Calculated properties

Task: estimate the r²SCAN+rVV10 result for CrIrTe (Cmcm).
Answer: near-Fermi-level density of states (DOS, window half-width ≈ 0.2 eV) 0.350 states/eV per atom

Task: estimate the GGA-PBEsol result for Ca2Ir2AlSi (P4mm, No. 99).
Answer: near-Fermi-level density of states (DOS, window half-width ≈ 0.2 eV) 0.471 states/eV per atom, Hill-averaged shear modulus G_H 50.01 GPa, E_VRH 122.3 GPa, single-crystal elastic constant C11 189.6 GPa, single-crystal elastic constant C12 62.54 GPa and single-crystal elastic constant C13 35.92 GPa